Simulation summary

We ran HSE06 hybrid DFT on Na6Sr4TaSbO12 (F222) and found that its calculated band gap is 4.77 eV.
When ScTaMn2Ni8 (P-4m2) is calculated with r2SCAN meta-GGA, the largest atomic moment is 3.90 μB, the magnetisation is 0.78 T, the size of the spin polarisation at Fermi level is 38 % and the lead of parallel spins over the best other order is 89 meV per magnetic atom.
When LiCuZnSiS4 (I-4) is calculated with HSE06 hybrid DFT, the formation energy is -0.93 eV per atom.
We ran r2SCAN+rVV10 on the (0001) face of BaPtAl (R-3m) and found that its work function is 2.73 eV.
When the (1 0 0) face of HfPdGe (F-43m) is calculated with r2SCAN meta-GGA, the surface energy is 1.86 J/m².
We ran r2SCAN+rVV10 on YNb4Se8 (P63/mmc) and found that its bulk modulus is 67 GPa.
When Ni4Pt5 (C2/m) is calculated with r2SCAN meta-GGA, the magnetic moment is 0.62 μB per atom.
We ran r2SCAN meta-GGA on Zr3Sn2N2 (R-3m) and found that its density is 7.61 g/cm³, its cohesive energy is 5.92 eV/atom and its states at Fermi level is 0.214 per eV per atom.
When the (0 0 1) face of AcAsS (Pnma) is calculated with r2SCAN meta-GGA, the surface energy is 0.56 J/m².
When WGe (P213) is calculated with r2SCAN meta-GGA, the formation energy is 0.17 eV per atom.
We ran r2SCAN, from the Fermi surface on Hf3GeSi5 (Cmcm) and found that its mean plasma frequency is 3.49 eV.
We ran the study of a defect (r2SCAN, against HSE06's band edges) on interstitial H in AgCu2TaS4 (P-42m) and found that its defect's formation energy in mid-gap, under the growth that favours it is 2.22 eV.
We ran r2SCAN with independent particles and HSE06's gap, at long wavelengths on Na3GaSiO5 (Pna21) (gap: HSE06, wavelength: 589, thickness: 500) and found that its long-wave refractive index by independent particles is 1.58 and its long-wave birefringence by independent particles is 0.016.
We ran r2SCAN+rVV10 on GdBi18Sb5Se36 (Pm) and found that its shear modulus is 11 GPa and its Young's modulus is 30 GPa.
We ran DFT-LDA on SrRh6SbAs3 (P-6m2) and found that its bulk modulus is 191 GPa.
When Rb3GdSc2O6 (C2/m) is calculated with r2SCAN meta-GGA, the bulk modulus is 98 GPa.